Computed values

| compound | system | theory | remark | C_Q(¹⁷O) [MHz] |
|---|---|---|---|---|
| low-density amorphous InGaZnO4 (4.75 g/cm³) | O atom (bonded to 1 In and 3 Zn; to 1 Ga and 2 Zn without the defect; 2.66 Å from the defect) at an O vacancy holding two H (charge 0; as two H on metals; the missing O was bonded to 1 In and 3 Zn; nearest metals Zn at 1.8 Å, In at 1.9 Å, Zn at 2.0 Å, Zn at 3.2 Å and Zn at 3.2 Å) | HSE06 on r²SCAN geometries | such values missed their lab check; a learned potential made the glass; includes a lasting rearrangement of the glass | 2.73 |
| amorphous indium gallium zinc oxide with an atomic ratio of In:Ga:Zn = 1:1:2 | O atom (bonded to 1 Ga and 2 Zn at 1.82 to 1.94 Å), undefected host, quenched structure no. 7 | r²SCAN with semicore states | such values missed their lab check; a learned potential made the glass | 5.45 |
| indium zinc oxide (amorphous, 1 In per 2 Zn) | O atom (bonded to 1 In and 3 Zn; 2.91 Å from the defect) at an O vacancy (charge +2; the missing O was bonded to 3 In and 1 Zn; nearest metals In at 2.2 Å, Zn at 2.2 Å, In at 2.5 Å, In at 2.5 Å and Zn at 3.2 Å) | HSE06 on r²SCAN geometries | such values missed their lab check; a learned potential made the glass; includes a lasting rearrangement of the glass | 3.71 |
| indium gallium oxide (amorphous, 1 In per 5 Ga) | O atom (bonded to 3 Ga; 2.73 Å from the defect) at an O vacancy with one H 4.1 Å away (charge +1; as H on metal; the missing O was bonded to 3 Ga; the metals nearest to the vacant site are Ga at 2.2 Å, Ga at 2.6 Å, Ga at 2.9 Å, Ga at 3.1 Å and Ga at 3.1 Å) | HSE06 on r²SCAN geometries | such values missed their lab check; a learned potential made the glass | 7.00 |
| amorphous indium gallium zinc oxide with an atomic ratio of In:Ga:Zn = 5:1:6 | O atom (bonded to 2 In and 3 Zn; to 2 In and 4 Zn without the defect; 2.59 Å from the defect) at interstitial H (charge +1; as a hydroxyl; nearest metals Zn at 2.2 Å, In at 2.5 Å, Zn at 2.5 Å, In at 2.5 Å and In at 2.6 Å) | LAK on r²SCAN geometries | such values missed their lab check; a learned potential made the glass | 2.86 |
| amorphous Ga-Zn oxide (Ga:Zn = 5:1) | O atom (bonded to 3 Ga; 3.24 Å from the defect) at interstitial H (charge -1; as a hydroxyl; nearest metals Zn at 2.3 Å, Ga at 2.3 Å, Ga at 2.4 Å, Ga at 2.7 Å and Ga at 3.0 Å) | LAK on r²SCAN geometries | such values missed their lab check; a learned potential made the glass; metals trap two of the electrons; includes a lasting rearrangement of the glass | 3.93 |
| indium zinc oxide (amorphous, 5 In per 1 Zn) | O atom (bonded to 4 In; to 3 In without the defect; 2.71 Å from the defect) at an O vacancy holding two H (charge 0; as two H on metals; the missing O was bonded to 3 In; nearest metals In at 2.0 Å, In at 2.1 Å, In at 2.2 Å, In at 3.3 Å and Zn at 3.3 Å) | HSE06 on r²SCAN geometries | such values missed their lab check; a learned potential made the glass | -1.47 |
| indium zinc oxide (amorphous, 1 In per 5 Zn) | O atom (bonded to 2 In and 2 Zn; 3.10 Å from the defect) at interstitial H (charge -1; as a hydroxyl; nearest metals Zn at 2.5 Å, Zn at 2.6 Å, Zn at 2.6 Å, Zn at 2.7 Å and In at 2.7 Å) | HSE06 on r²SCAN geometries | such values missed their lab check; a learned potential made the glass; it may ionize in a larger cell; metals trap two of the electrons, and in HSE06 such forms are almost never as stable as charge +1; includes a lasting rearrangement of the glass | 2.93 |